Calculated properties

MgCo$_{6}$P$_{4}$ (P$\bar{6}$m2), C substituting for P (CP) (9-fold site), sublattice concentration 1/12 | r2SCAN | DOS within ~0.4 eV of E$_{F}$: 0.537 states/eV per atom
NbW2MoTe8 (Pmm2) | sX-LDA (remark: doubtful: the average over energy may be far from the value at the Fermi level itself, and can even change the other way) | DOS within ~0.4 eV of E$_{F}$: 0.285 states/eV per atom
TaMoSe$_{3}$Te (Pmm2) | optB86b-vdW (remark: doubtful: the cell's symmetry or starting geometry may have kept it from a lower structure) | DOS within ~0.4 eV of E$_{F}$: 0.624 states/eV per atom
VMo$_{7}$ (P4/mmm), Cr substituting for vanadium ($\mathrm{Cr_{V}}$), sublattice concentration 1/4 | r2SCAN | DOS within ~0.4 eV of E$_{F}$: 0.551 states/eV per atom
Ti$_{6}$ZnGa (Pm$\bar{3}$) | AM05 | DOS within ~0.4 eV of E$_{F}$: 1.172 states/eV per atom
Ga2Al (P4/mmm), neutral Al interstitial, 54-atom cell | PBEsol | DOS within ~0.4 eV of E$_{F}$: 0.391 states/eV per atom
Y$_{5}$Rh$_{2}$O$_{12}$ (C2/m) | optPBE-vdW | DOS within ~0.4 eV of E$_{F}$: 0.392 states/eV per atom | near-E$_{F}$ spin polarization: -26.15 % | maximum spin magnetic moment on a single atom: 0.777 μ_B
Cu$_{2}$ZnSnSe$_{3}$Te (Cm) | HSE06 | DOS within ~0.4 eV of E$_{F}$: 0.018 states/eV per atom
TiTa$_{2}$VSi$_{8}$ (C2), neutral Si monovacancy ($\mathrm{v_{Si}}$) (next to 2 Si, 2 Ti and 2 V), 36 atoms per supercell | WC | DOS within ~0.4 eV of E$_{F}$: 0.423 states/eV per atom
orthorhombic ReSe8W3 (No. 25), molybdenum incorporated on the tungsten sublattice (MoW) (site 3 of 3), on 1 of 6 sublattice sites | rev-vdW-DF2 (remark: doubtful: the average over energy may be far from the value at the Fermi level itself, and can even change the other way) | DOS within ~0.4 eV of E$_{F}$: 0.218 states/eV per atom
Zr5Sn3Si (P63/mcm), As substituting for Sn, 1 in 12 | PBEsol | DOS within ~0.4 eV of E$_{F}$: 0.553 states/eV per atom
La3ScNi8 (Cm), neutral La vacancy (next to 4 La and 12 Ni), 36-atom cell | PBEsol | DOS within ~0.4 eV of E$_{F}$: 0.707 states/eV per atom
Ir$_{7}$Si (Fm$\bar{3}$m), neutral Si monovacancy (VSi), 32 atoms per supercell | HSEsol (remark: doubtful: the k-mesh, or the interpolation on it, may be too coarse) | DOS within ~0.4 eV of E$_{F}$: 0.573 states/eV per atom
Ba2AgZn4Al3 (P-4m2) | r²SCAN+rVV10 | DOS within ~0.4 eV of E$_{F}$: 0.477 states/eV per atom
Ba$_{2}$TaRuO$_{6}$ (Cmmm), Cl substituting for O (ClO) (next to 2 Ru), sublattice concentration 1/18 | rMS-RPBEl | DOS within ~0.4 eV of E$_{F}$: 0.140 states/eV per atom | near-E$_{F}$ spin polarization: -23.77 % | net spin magnetisation per cell: 2 μ_B | maximum spin magnetic moment on a single atom: 0.881 μ_B
L12 VPd$_{3}$, Bi substituting for vanadium ($\mathrm{Bi_{V}}$), sublattice concentration 1/8 | r2SCAN (remark: not the ground state) | DOS within ~0.4 eV of E$_{F}$: 0.828 states/eV per atom | near-E$_{F}$ spin polarization: 52.98 % | net spin magnetisation per cell: 11.34 μ_B | maximum spin magnetic moment on a single atom: 1.914 μ_B